Crystal, Case, Functional, Remark, ⁶⁹Ga isotropic hyperfine coupling [MHz], Axial hyperfine coupling constant b of ⁶⁹Ga (with A∥ = a + 2b) [MHz]
alpha-gallium nitride, "manganese incorporated on the gallium sublattice adjacent to a fluorine interstitial, charge +2, spin 1/2, about Cs symmetry, nucleus: Ga with 4 N at 1.92 to 2.01 Å, 3.04 Å from the atom with the most spin, mean of 2 alike", r²SCAN on HSE06 geometries, may be spin-contaminated; the isotropic part lacks core polarization; in a test radical the isotropic part was over 25% off the all-electron value, 35.4, 3.09